Simulation summary

Crystal; Symmetry; Functional; Result
Li2NiSn(PO4)2; P2_1/m, no. 11; r2SCAN+U; "Bader partial charge averaged over Li sites 0.91 e; Bader partial charge averaged over Ni sites 1.42 e; Bader partial charge averaged over Sn sites 1.53 e; Bader partial charge averaged over P sites 3.85 e; Bader partial charge averaged over O sites -1.56 e"
Er5Sb3; P6_3/mcm, no. 193; r2SCAN+rVV10; "Bader partial charge averaged over Er sites 1.18 e; Bader partial charge averaged over Sb sites -1.96 e"